Computed values

DFT (r2SCAN) predicts that H interstitial in low-density amorphous InGaZnO4 (5.24 g/cm³) (charge -1, H coordinated to In at 1.77 Å, nearest-neighbour O of H at 2.69 Å) (remark: a learned potential made the glass; this method's wavenumbers just missed their lab check) has a highest harmonic vibrational frequency of H of 1582 cm-1 and a net atomic charge of H from Bader analysis of -0.38 e.
PBEsol ΔSCF on r2SCAN geometries gives the (S_{Si}–N_{Si}) defect complex in Si (charge +1, atom: S with 3 Si at 2.31 Å, part of the defect) (remark: such values missed their lab check, which had only other elements; one k-point can split like atoms by about 0.3 eV; less sure, as charge may have moved towards the hole) a S 2p core-level binding energy shift relative to substitutional S on the Si site in charge state 0 of 0.41 eV.